Computed values

| formula | case | theory | remark | energy of reaction (final minus initial state) [eV] |
|---|---|---|---|---|
| a C dangling bond (backed by three Si) near the interface of SiO2 on the polar faces of 4H-SiC | 0.8 Å into the 4H-SiC from interface 2, the C face, (000-1), of 4H-SiC against SiO2, total charge -1, reaction: C-H + H in a bond of the channel → bare C + H2 | DFT-HSE06 | one path at one site in one model; the bonds that change differ from those named; an end point may not be fully relaxed; the path dips below its end; the reactants have a lower arrangement; this method missed its lab check | -2.20 |
| O dangling bond (backed by one Si) near the interface of SiO2 on Si(001) | 3.8 Å into the amorphous SiO2 from interface 1, total charge 0, reaction: O-H → bare O + H on a nearby anion | RPBE | one path at one site in one model; not checked against measurements | 2.10 |